Simulation summary

Within r2SCAN+rVV10, Sc/P co-doped tetragonal Hf$_{0.5}$Zr$_{0.5}$O$_{2}$ (P42/nmc) with 6.25% Sc and 6.25% P on the cation sites (zero stress, one Hf$_{14}$Zr$_{14}$Sc$_{2}$P$_{2}$O$_{64}$ special quasirandom structure (SQS)) (remark: the tetragonal cell is distorted, and is tetragonal only on average; the cell is held, and may deform if free) is found to have a mean Born effective charge on Sc atoms of 4.01 e, a mean Born effective charge on Hf atoms of 5.26 e, a mean Born effective charge on Zr atoms of 5.34 e, a mean Born effective charge on P atoms of 4.06 e and a mean Born effective charge on O atoms of -2.57 e.